First-principles data

Ba₄Mg₂PdAuSn₄ (Imm2) / DFT (PBEsol) (remark: without LO-TO splitting) / highest optical phonon frequency at Γ: 269 cm⁻¹
ordered RbNaSe₀.₅Te₀.₅ (P4mm) / PET-OMAD-S (machine-learned potential) (remark: without LO-TO splitting) / highest optical phonon frequency at Γ: 185 cm⁻¹